Computed values

Within r²SCAN, substitutional Ga on the Sb site (Ga_Sb) in Sc₄Ge₂Sb (I4̄2d) (substitution level 1/4) is found to have a ΔE_sub of 0.82 eV. Substitutional In on the Ti site (In_Ti) in B2 RuTi (Pm3̄m) (substitution level 1/16) was studied in r²SCAN, where its average DOS within approximately ±0.4 eV of the Fermi level equals 0.227 states/eV per atom. A neutral Sc-on-Au antisite (Sc_Au) (site 1 of 2) in AuScO₃ (Cmmm) (supercell of 30 atoms) was studied in HSE, where its calculated widest band gap in the vicinity of the Fermi level equals 2.891 eV and its calculated ε(lowest unoccupied) − ε(highest occupied) equals 2.891 eV. Within r²SCAN, a neutral Si monovacancy (V_Si) (next to 1 Ge and 3 Si) in Si₂GeSn (Ama2) (32-atom supercell, referenced to the pure elements) (remark: doubtful: a label or description may not fit the structure that was computed) is found to have an E_f of -0.23 eV. Within rVV10, a neutral I monovacancy (V_I) in RuI₃ (P3̄1m) (I-rich environment, 24 atoms per supercell) (remark: doubtful: the reference from which the result counts may be unsound) is found to have an E_f of 2.35 eV. tetragonal NbSrO₃ was studied in N12, where its average DOS within approximately ±0.2 eV of the Fermi level equals 0.280 states/eV per atom. the Al₃Rh₂Fe (110) surface (P4/mmm) (film thickness 8.3 Å) was studied in HSE, where its average DOS within approximately ±0.2 eV of the Fermi level equals 0.318 states/eV per atom, its DOS spin polarization near E_F equals -17.22 % and its largest single-site spin moment (m_max) equals 2.788 μ_B. Within r²SCAN, the (10-11) surface of WRh3 (P63/mmc) (12.7 Å film) is found to have an average DOS within approximately ±0.2 eV of the Fermi level of 0.908 states/eV per atom. the AlAgY (112̄0) surface (P6̄m2) (film thickness 9.1 Å) was studied in r2SCAN+D3(BJ)-ATM (remark: doubtful: the cells may differ in a second way, such as a distortion that only some of them made, so their differences needn't come from the stated change), where its E_surf equals 1.58 J m⁻². Within r²SCAN, AlCuIr (I4mm) is found to have a cell volume per atom of 13.0 Å³/atom. Within HSE, the Ga₄InPSb₄ (112̄0) surface (R3m) (film thickness 8.6 Å) is found to have a calculated E_g (direct) of 1.492 eV. the Co₃Mn (100) surface (I4/mmm) (film thickness 5.2 Å) was studied in HSEsol (remark: doubtful), where its work function equals 4.11 eV. Within GGA-PBEsol, the (11-20) surface of RbIrTe2 (R-3m) (10.3 Å film) is found to have an E_surf of 0.62 J m⁻². A neutral Ca monovacancy (V_Ca) in Pd₂Sc₂Ca (P4/mbm) (supercell of 30 atoms) was studied in HSE, where its average DOS within approximately ±0.4 eV of the Fermi level equals 0.607 states/eV per atom. Substitutional Bi on the Te site (Bi_Te) (site 2 of 4) in MoWSe₂Te₂ (P3m1) (substitution level 1/12) was studied in rev-vdW-DF2 (remark: doubtful), where its total spin magnetic moment of the cell equals 0.187 μ_B and its largest single-site spin moment (m_max) equals 0.026 μ_B. Within HSE, Ba5SrS4O2 (C2/m) is found to have a hole effective mass (harmonic mean over directions) of 0.670 m_e. Within HSE06+D3(BJ), Ru₄SeCl₉Br₂ (Cm) (close dopant pair) (remark: doubtful: it includes the strain energy of another functional's geometry) is found to have a binding energy E_b of the defect pair (negative for attraction) of -0.065 eV. GaInB₄As₆ (Cm) was studied in r²SCAN, where its K_0 equals 105 GPa. Nb3IrPt2 (P4/mmm) was studied in GGA-PBEsol, where its elastic constant C33 equals 468.4 GPa, its elastic constant C44 equals 160.1 GPa, its Poisson's ratio from the Hill-averaged bulk and shear moduli equals 0.291, its longitudinal wave speed c_L in a polycrystal equals 5.360 km s⁻¹, its v_t (polycrystal) equals 2.911 km s⁻¹ and its Θ_D (elastic) equals 385.8 K. Within GGA-PBEsol, the La₃CSb (101̄0) surface (P6₃/mmc) (film thickness 12.1 Å) is found to have a work function of 3.05 eV. A neutral Te-on-Se antisite (Te_Se) (site 7 of 7) in AlGa₇TeSe₇ (P3m1) (48-atom supercell, referenced to the pure elements) was studied in HSE06+D3(BJ) (remark: doubtful: it includes the strain energy of another functional's geometry), where its E_f equals 0.55 eV. Within r²SCAN, a neutral interstitial N atom (Nᵢ) in Al₄TaTi (Cmcm) (supercell of 36 atoms) is found to have a displacement d_max of the most displaced host atom of 0.103 Å. Within GGA-PBEsol, SnSi₂N₄ (Pm) is found to have an average electron effective mass of 0.38 m_e. Within optPBE-vdW, the (101) surface of LaNi4Ge2 (I4/mcm) (13.1 Å film) (remark: doubtful: it includes the strain energy of another functional's geometry) is found to have an E_surf of 1.42 J m⁻².